[transition-state theory on optB88-vdW//r2SCAN+rVV10] amorphous SiO2 with 4.1 OH per nm², tetrakis(dimethylamido)titanium adsorbed on a full inhibitor layer of bis(dimethylamino)dimethylsilane (bound by SiMe2(NMe2)2 + H* → SiC4H12N* + C2H7N; 2.1 per nm²), 1.45 nm² cell, gas at 10 Pa (remark: not checked against measurements; one patch of a glass that a learned potential made; the slab has a lower form; with estimated vibrations): log10 of the fractional coverage of physisorbed or chemisorbed intact molecules in equilibrium with the gas at 250 °C, not counting reactions = -6.4
[transition-state theory on rev-vdW-DF2//r2SCAN+rVV10] bare W(110), methoxo(methyl)bis(methylcyclopentadienyl)hafnium adsorbed on a full inhibitor layer of trimethoxy(propyl)silane (bound by Si(nPr)(OMe)3 → SiC5H13O2* + CH2O* + ½ H2; 2.0 per nm²), less one molecule per cell,, 1.48 nm² cell, gas at 10 Pa (remark: not checked against measurements; the reference layer relaxed to a lower form; with estimated vibrations): log10 of the fractional coverage of physisorbed or chemisorbed intact molecules in equilibrium with the gas at 250 °C, not counting reactions = -1.7
[transition-state theory on ωB97M-V//r2SCAN+rVV10] a-Si3N4 (F: 4.3 nm⁻², NH: 4.3 nm⁻²), (dimethylamino)trimethylsilane adsorbed, at a gas pressure of 10 Pa, in a 1.16 nm² simulation cell (remark: not checked against measurements; one patch of a glass that a learned potential made; the slab has a lower form): log10 of the fractional coverage of physisorbed or chemisorbed intact molecules in equilibrium with the gas at 250 °C, not counting reactions = -6.9
[transition-state theory on optB88-vdW//r2SCAN+rVV10] OH-terminated amorphous Al2O3 (7.2 OH nm⁻²), HCOOH adsorbed, at a gas pressure of 10 Pa, in a 1.11 nm² simulation cell (remark: not checked against measurements; includes a surface proton's move; one patch of a glass that a learned potential made; the slab has a lower form): log10 of the fractional coverage of physisorbed or chemisorbed intact molecules in equilibrium with the gas at 250 °C, not counting reactions = -1.7
[transition-state theory on rev-vdW-DF2//r2SCAN+rVV10] clean Ru(0001) surface, (benzene)(1,3-cyclohexadiene)ruthenium adsorbed on a full inhibitor layer of butanethiol (bound by BuSH → C4H9S* + ½ H2; 5.7 per nm²), less one molecule per cell,, at a gas pressure of 10 Pa, in a 1.57 nm² simulation cell (remark: not checked against measurements; with estimated vibrations): log10 of the fractional coverage of physisorbed or chemisorbed intact molecules in equilibrium with the gas at 250 °C, not counting reactions = -9.6